First-principles data

[GGA-PBEsol] GeSSe [Cc]: frequency of the lowest Γ-point optical mode (negative values denote imaginary frequencies) = 58.93 cm^-1, one-third of the trace of the high-frequency dielectric tensor = 7.073, Tr(κ_L)/3 at room temperature = 3.093 W m-1 K-1, orientation-averaged phonon thermal conductivity at room temperature for isotopically pure material = 3.171 W m-1 K-1, mean long-wavelength refractive index = 2.659
[PET-OMat-S+D3(BJ) (machine-learned potential)] chalcostibite CuSbS₂, -1.6% biaxial strain in the (001) plane: frequency of the lowest Γ-point optical mode (negative values denote imaginary frequencies) = 25.55 cm^-1
[PBEsol+D3] BCl₃ [P6₃/m]: frequency of the lowest Γ-point optical mode (negative values denote imaginary frequencies) = 48.97 cm^-1
[SevenNet-0 (machine-learned potential)] Heusler NbRu₂Al, +1.5% uniaxial strain along [111], other dimensions held: frequency of the lowest Γ-point optical mode (negative values denote imaginary frequencies) = 46.92 cm^-1